DFT results

rSCAN run on CuAu3I4 [No. 215] finished: volume = 32.0 A^3/atom
DFT-LDA run on Ba2MgP2 [Cmc21] (remark: doubtful: it includes the strain energy of another functional's geometry) finished: formation energy = -1.04 eV per atom
PET-OMAD-S (machine-learned potential) run on LaSi2Ge3 [No. 44] finished: bulk modulus = 77 GPa
r2SCAN+rVV10 run on CaCdOSe [P63mc] finished: calculated band-gap energy = 1.59 eV
HSE06 hybrid DFT run on TaMnIr2 [No. 123] (remark: doubtful: it relaxed to a cell whose proportions differ from the given one's by over 8%) finished: mean density of states in a window of roughly ±0.4 eV centred on E_F = 0.301 states/eV per atom, spin polarisation near the Fermi level = -62.28 %, maximum site-projected spin moment = 4.118 Bohr magnetons
vdW-DF-C09 run on Zr3Te4 [No. 166] (remark: doubtful: it includes the strain energy of another functional's geometry) finished: formation energy = -0.70 eV per atom
r2SCAN meta-GGA run on TiNbAl2 [No. 123] finished: C13 = 107.8 GPa, C33 = 194.4 GPa, C44 = 127.6 GPa, Poisson's ratio (Hill) = 0.287
HSE06+D3(BJ) run on Y2O2IBr [No. 12] finished: calculated band-gap energy = 3.52 eV
AM05 run on Ta3Mo5 [No. 123] finished: formation energy = -0.18 eV per atom
r2SCAN+rVV10+SOC run on MgSc2Te4 [R-3m] finished: calculated band-gap energy = 0.96 eV
r2SCAN meta-GGA run on Fe3Al [No. 225], biaxial ε_∥ = +1.2%, (111) plane finished: unit-cell parameter a = 5.816 angstrom, calculated density = 6.570 g/cc, mean nearest-neighbor separation = 2.480 angstrom, minimum first-shell coordination distance d_min of Fe = 2.479 angstrom, largest Fe–ligand distance in the first coordination shell = 2.531 angstrom, lattice strain perpendicular to the (111) planes = -0.991 % [measured: unstrained Fe3Al (DO3, Fm-3m): density = 6720 kg/m³, or 6.72 g/cm³ (nominal Fe3Al, alloy listed with about 2.5 wt% Cr and 1 wt% Nb); unstrained Fe3Al (face-centred cubic, Fm-3m): a = 5.78 Å]
r2SCAN meta-GGA run on BaTiP2S8 [No. 147], +4.5% (0001) biaxial strain, out-of-plane dimension fixed finished: mean nearest-neighbor separation = 2.210 angstrom, minimum first-shell coordination distance d_min of Ba = 3.516 angstrom, largest Ba–ligand distance in the first coordination shell = 3.613 angstrom
GGA-PBEsol run on RuNiIr [No. 107] finished: volume = 12.7 A^3/atom
GGA-PBEsol run on rock-salt CaSe [Fm-3m] finished: average lattice thermal conductivity at room temperature = 15.13 W/mK, average lattice thermal conductivity of the isotopically pure crystal at room temperature = 16.47 W/mK
EAM (force field) run on Ni5Pd [No. 155] (remark: without LO-TO splitting) finished: maximum zone-center phonon frequency (no LO-TO splitting) = 285 cm⁻¹
GGA-PBEsol run on Cd5AuAg2 [No. 71] finished: mean density of states in a window of roughly ±0.4 eV centred on E_F = 0.256 states/eV per atom, modulus of rigidity (Hill average) = 25.36 GPa, aggregate Young's modulus Y (VRH) = 69.76 GPa, highest zone-center phonon frequency of the computed cell = 166.4 cm⁻¹, Poisson's ratio (Hill) = 0.375, longitudinal wave speed c_L in a polycrystal = 3.416 km s⁻¹
AM05 run on Ba4AsBr2Cl3 [No. 44] finished: electron effective mass = 0.48 m₀
r2SCAN+D3(BJ)-ATM run on K2VCl3F [No. 71] (remark: not the ground state) finished: volume = 23.0 A^3/atom
MN15 run on Cd4Zn4S7Se [No. 156], at the lattice parameters of Mg4Zn4S7Se finished: calculated direct band gap = 3.297 eV
GGA-PBEsol run on LuScZnIn [No. 139], biaxial ε_∥ = +3%, (110) plane finished: calculated band-gap energy = 0.00 eV
vdW-DF3-opt1 run on Li2CdSnS3Se [No. 8] finished: volume = 22.9 A^3/atom
GW (G0W0 from HSE06) run on 4H-SiC [No. 186], at a pressure of 10 GPa finished: calculated direct band gap = 4.731 eV [measured: SiC (cubic, F-43m) at ambient pressure: smallest direct gap = 6.0 eV (300 K)]
BLYP run on Ti2CoAl3 [P4/mmm] finished: mean density of states in a window of roughly ±0.4 eV centred on E_F = 0.806 states/eV per atom
r2SCAN meta-GGA run on InAlPSb [No. 17] finished: volume = 27.3 A^3/atom
DD-RSH-CAM run on Au2CdZn3AlGaS8 [No. 1] finished: calculated direct band gap = 2.820 eV
MACE-MPA-0 (machine-learned potential) run on LaCuAl2Ga [No. 107], biaxial ε_∥ = +1.5%, (001) plane (remark: without LO-TO splitting) finished: maximum zone-center phonon frequency (no LO-TO splitting) = 273 cm⁻¹
PET-OMat-S (machine-learned potential) run on ScTi2Zn6 [No. 191] finished: modulus of rigidity (Hill average) = 53.55 GPa, aggregate Young's modulus Y (VRH) = 134.4 GPa, C11 = 195.3 GPa, C12 = 48.53 GPa, C13 = 57.47 GPa, C33 = 120.2 GPa
r2SCAN+rVV10 run on Sn2PtWS3Se5 [No. 6] (remark: doubtful: it relaxed to a cell whose proportions differ from the given one's by over 8%) finished: volume = 23.5 A^3/atom
GGA-PBEsol run on In4AlAs2P3 [No. 44] finished: lowest optical phonon frequency at Γ (imaginary shown as negative) = 44.91 cm⁻¹, average lattice thermal conductivity at room temperature = 16.70 W/mK, average lattice thermal conductivity of the isotopically pure crystal at room temperature = 16.74 W/mK
LAK run on Ti3NbC2N2 [Pmm2] finished: net spin moment = 0.11 μB/atom
Stillinger-Weber (force field) run on CdZn5S3Se3 [P3m1] finished: bulk modulus = 74 GPa
r2SCAN meta-GGA run on TiB3 [No. 12] finished: average Ti-site bond length (12 nearest neighbors) = 2.330 angstrom